First-principles data

We ran RPBE-D3//r2SCAN+rVV10 on SiMe3(NMe2) adsorbed on GaAs(100)-(2×2), ending in As dimers with one H each (coverage 0.78 per nm², reacted: SiC5H16N (with H from the surface, unbound)) (remark: not checked against measurements; other products may be lower) and found that its reactive adsorption energy from the gas (negative if exothermic) is -0.71 eV.

We ran optB88-vdW//rev-vdW-DF2 on SiH3Cl(ads) → SiH3(ads) + Cl(ads) on Si-terminated NiSi2(111) at an Cl precoverage of 9.5 nm⁻² (lateral cell area: 1.15 nm²) (remark: the same calculation in rev-vdW-DF2 missed its lab check on clean surfaces' barriers; the surface itself rearranges; the layer rearranges into a higher form than its reference, and a lower one may exist) and found that its activation barrier from the adsorbed reactant is 2.99 eV, its reverse activation barrier from the separately adsorbed products is 1.79 eV and its energy of the transition state relative to the gas-phase reactant is 2.65 eV.

We ran ωB97M(2) with measured sublimation enthalpies on the reaction 1/2 [RhCl(CO)2]2(g) + 1/2 H2O(g) → Rh(s) + 1/2 CO2(g) + 3/2 CO(g) + HCl(g) (remark: the same calculation in ωB97M-V missed its lab check) and found that its reaction enthalpy at 298 K is 0.93 eV.

When a free-standing 1.08 nm thick (0001) film of Os (P63/mmc) (5 atomic planes, ordered array of 7.7 O adatoms per nm² on the upper surface) is calculated with r2SCAN meta-GGA (remark: this method missed its lab check on elements' work functions), the work function (mean of the top and bottom faces) is 5.50 eV.

When initially bare rutile TiO2(110), after replacing 7.8 O per nm² by S (1.15 nm² cell) is calculated with rev-vdW-DF2//r2SCAN+rVV10 (remark: sensitive to the slab's thickness), the shift of the vacuum level from the unmodified surface (against the potential deep in the slab) is 0.47 eV.

We ran HSE06 hybrid DFT on a vacancy of Zn next to interstitial H in ZnTe (F-43m) (in its lowest form at each charge) (remark: not checked against measurements) and found that its change in formation energy at a hydrostatic volume change of -1.5% (charge -1, Fermi level at the valence band top) is -40 meV, its change in formation energy at a hydrostatic volume change of +1.5% (charge -1, Fermi level at the valence band top) is 29 meV, its change in formation energy at -2% biaxial strain in the (001) plane in the most favourable orientation (charge -1, Fermi level at the valence band top) is -124 meV, its change in formation energy at +2% biaxial strain in the (001) plane in the most favourable orientation (charge -1, Fermi level at the valence band top) is -77 meV, its change in formation energy at -1% strain under uniaxial stress along [110] in the most favourable orientation (charge -1, Fermi level at the valence band top) is -66 meV and its change in formation energy at +1% strain under uniaxial stress along [110] in the most favourable orientation (charge -1, Fermi level at the valence band top) is -22 meV.

When 2-atom Re cluster supported on α-cristobalite SiO2(101) with a single-silanol density of 4.9 nm⁻² (lowest-lying isomer found, unreacted with the support) is calculated with GGA-PBEsol (remark: the same calculation in r2SCAN+rVV10 missed its lab check; rests on an intact structure that is metastable against reacting with the surface), the binding energy per atom against isolated adatoms (positive if bound) is 2.70 eV, the energy to detach one atom as an isolated adatom is 5.39 eV, the energy per atom relative to the bulk metal is 5.74 eV and the binding energy per atom against free atoms (positive if bound) is 3.05 eV.

When the reaction MgCl2(THF)2* + 2 H* (on O) → Mg vacancy holding 2 H + MgCl2(THF)2(g) at a top Mg atom (originally bonded to 5 O) on bare MgO(100) (1.41 nm² cell) is calculated with r2SCAN+rVV10 (remark: not checked against measurements; a state may be metastable), the desorption energy of the etch product is 2.45 eV.

We ran HISS on a vacant Ge site near the interface between a SiO2 layer and the underlying Si0.5Ge0.5(001) held at the in-plane lattice constant of Si (9.0 Å from interface 2 on the Si0.5Ge0.5 side, at a site with 2 Ge and 2 Si nearest neighbours) (remark: one site in one model; shallow levels aren't counted; a nearby site is lower; a lower state of another sort isn't counted) and found that its stable charge with the Fermi level at the VBM of Si0.5Ge0.5 is 0.00 e and its stable charge with the Fermi level at the CBM of Si0.5Ge0.5 is -2 e.

We ran GGA-PBEsol on amorphous LaSi2 (melt-quenched) (remark: a learned potential made the glass) and found that its typical distance from La to the nearest La is 3.74 Å, its typical distance from La to the nearest Si is 2.97 Å and its typical distance from Si to the nearest Si is 2.37 Å.

We ran DD-r2SCAN on the Ta-C pair (Ta_Hf–C_O) in o-HfO2 (Pca21) (ground-state configuration in each charge state) (remark: not checked against measurements) and found that its relaxation volume (charge +3, Fermi level at the valence band top) is 3.8 Å³, its relaxation volume (charge +3, Fermi level at the conduction band bottom) is 9.3 Å³, its slope of the formation energy with tensile biaxial strain in the (001) plane (charge +3, Fermi level at the valence band top) is -85 meV/% and its slope of the formation energy with tensile strain under uniaxial stress along [100] (charge +3, Fermi level at the valence band top) is -44 meV/%.

When a Zn-site vacancy in zinc-blende ZnSe (spin magnetic moments of 1 and 0 μB in charge states -1 and -2, respectively) is calculated with r2SCAN meta-GGA (remark: such values missed their lab check), the relaxation energy (charge -1, from the geometry of charge -2) is 0.10 eV, the Huang Rhys factor (charge -1, from the geometry of charge -2) is 5.1, the effective phonon energy (charge -1, along the -1/-2 configuration coordinate) is 11 meV, the relaxation energy (charge -2, from the geometry of charge -1) is 0.12 eV, the Huang Rhys factor (charge -2, from the geometry of charge -1) is 6.2 and the effective phonon energy (charge -2, along the -1/-2 configuration coordinate) is 14 meV.

We ran r2SCAN meta-GGA on HfOsGe (P-62m) (remark: not checked against measurements; the lattice has imaginary phonons at 295 K in one or more functionals) and found that its share of the projected density of states at the Fermi level (Hf s orbitals) is 1 %, its share of the projected density of states at the Fermi level (Hf p orbitals) is 1 %, its share of the projected density of states at the Fermi level (Hf d orbitals) is 36 %, its share of the projected density of states at the Fermi level (Os s orbitals) is 1 %, its share of the projected density of states at the Fermi level (Os p orbitals) is 2 % and its share of the projected density of states at the Fermi level (Os d orbitals) is 42 %.

When hydrogen interstitial defect in a-In-Sn-O, In/Sn = 9/1 is calculated with HISS (remark: a learned potential made the glass; not checked against measurements; some of its traps are shallow in r2SCAN, and may ionise in a larger cell), the standard deviation over sites of the transition level (+1/-1) is 0.30 eV and the standard deviation over sites of the transition level (+1/-1, after any downhill hop at each charge) is 0.30 eV.

When an O atom (neighbours Ga at 1.90 Å (which has 4 O), Zn at 2.03 Å (5 O), In at 2.20 Å (3 O), In at 2.29 Å (5 O); 4.51 Å from the defect) at an O vacancy holding one H (charge 0; as H on metal; the missing O was bonded to 3 In and 1 Ga; nearest metals Ga at 1.8 Å, In at 2.3 Å, In at 2.5 Å, In at 2.8 Å and In at 3.5 Å) in amorphous oxide with a metal composition of In:Ga:Zn = 10:1:1 is calculated with HSE06 on r2SCAN geometries (remark: not checked against measurements; a learned potential made the glass; it may ionize in a larger cell; this form is never the stable one in HSE06), the isotropic ¹⁷O hyperfine coupling is -50.3 MHz, the principal ¹⁷O hyperfine value (smallest in size) is -39.5 MHz, the principal ¹⁷O hyperfine value (middle in size) is -39.5 MHz and the principal ¹⁷O hyperfine value (largest in size) is -71.8 MHz.

When the band of the O-H stretch of weakly hydrogen-bonded OH bonded to three La (the higher in wavenumber of 2 such; one mode per cell) at the reacting site before the step O-HfCl3* + H2O → O-HfCl2(OH)* + HCl (earlier: HfCl4 binds at O-H and loses Cl as HCl) on hydroxylated h-La2O3(0001) slab carrying 10.0 OH groups per nm² (A_cell = 1.2 nm²) is calculated with GGA-PBEsol (remark: not checked against measurements; one of several forms of this termination; rough, from few k-points), the infrared intensity (per cell, summed over both in-plane directions) is 61 km/mol.